DFT-HSE06 gives In3P2As (I4/mmm) a calculated bandgap energy of 0.00 eV.

DFT-HSE06 predicts that Ti4B2SnPb (P2/m, #10) has a Debye characteristic temperature from elastic data of 431.2 K.

DFT-HSE06 gives Y5ScIr3Pd3 (Imm2, #44) an electronic density of states near the Fermi level (within about 0.4 eV) of 0.403 states/eV per atom.

WC predicts that Cu3Mg (Pm-3m, #221) (remark: doubtful) has an average band velocity magnitude at EF of 10.28 10⁵ m/s.

DFT-r2SCAN predicts that FeCo10Ni (Pmm2, #25) (15 GPa) has a magnetization M of 1.67 μ_B/atom.

DFT-HSE06 predicts that Mg3STe2 (Imm2, #44) has a calculated bandgap energy of 2.84 eV.

DFT-PBEsol predicts that CdZnSSe (P63mc) has a heat of formation of -0.65 eV/atom.

DFT-r2SCAN gives TaNb5N6 (R3, #146) an electronic density of states near the Fermi level (within about 0.4 eV) of 0.297 states/eV per atom.